DFT results

* Rb6HgS4 in P63mc: r2SCAN+rVV10 frequency of the highest phonon mode 251 1/cm, phonon band centre 109 1/cm, Debye temperature from the mean phonon frequency 210 K, largest gap in the phonon spectrum 35 1/cm, vibrational zero-point energy 20.3 meV/atom, constant-volume specific heat capacity at 298 K 0.316 J/g·K
* Gd3Y13O24 in C2: DFT (r2SCAN) frequency of the highest phonon mode 606 1/cm, frequency of the highest longitudinal optical (LO) mode at the Γ point 603 1/cm, phonon band centre 314 1/cm, Debye temperature from the mean phonon frequency 603 K, largest gap in the phonon spectrum 33 1/cm, vibrational zero-point energy 58.4 meV/atom